First-principles data

formula, system, theory, remark, IR band intensity per simulation cell (electric field along the surface normal) [km/mol]
α-cristobalite SiO2(101) with 4.9 single silanols per nm², "band of the bend of CH bonded to two C and Ru (mixed with the Si-O stretch of OH bonded to Ru and Si; the 5th highest in wavenumber of 5 such; 7 modes per cell) at the reacting site before the step O-Ru(C5H5)* + H2O → O-Ru(OH)* + CpH (earlier: RuCp2 binds at O-H and loses Cp as CpH), 1.6 nm² cell", r²SCAN+rVV10, not checked against measurements, 83